We ran GW (G0W0@r2SCAN) on Ba4LaSbTe4 in R3m (start: r²SCAN) and found that its calculated energy band gap is 1.6 eV.
When beta-BiFeO$_3$ is calculated with PBEsol+DMFT at 600 K, paramagnetic, the largest unscreened (instantaneous) local moment along one axis within DMFT is 4.72 μB, the largest long-time local moment (z component, paramagnetic DMFT) is 4.7 μB and the calculated energy gap of the paramagnetic state from dynamical mean-field theory is 3.1 eV.
When orthorhombic SrMo$_2$O$_7$ in #72 is calculated with r2SCAN, the calculated energy band gap is 4.1 eV.
We ran derived from G0W0 with the Bethe-Salpeter equation (from r2SCAN) on tetragonal LiGaS$_2$ in #122 and found that its calculated absolute deviation of the optical gap from 5.2 eV is 0.46 eV.
When trigonal Bi$_2$Cu$_7$S$_7$ in #156 is calculated with r2SCAN, the net magnetization is 0.0 μB per atom.
When tetragonal YCo$_6$ in #139 is calculated with r2SCAN, the net magnetization is 1.4 μB per atom.
When orthorhombic CdMnVO$_4$ in #74 is calculated with r2SCAN+U, the maximum local magnetic moment is 4.11 μB, the net magnetization is 0.83 T and the energy advantage of parallel spin alignment over the best alternative arrangement is 11 meV per magnetic atom.
When triclinic NaLi$_5$(CO$_3$)$_3$ in #1 is calculated with the Bethe-Salpeter equation (on r2SCAN's bands), the BSE binding energy of the lowest singlet exciton is 3.394 eV, the energy spacing from the lowest singlet exciton (S$_1$) to the first nondark one is 2308 meV and the energy of the lowest singlet exciton relative to the lowest triplet is 280.1 meV.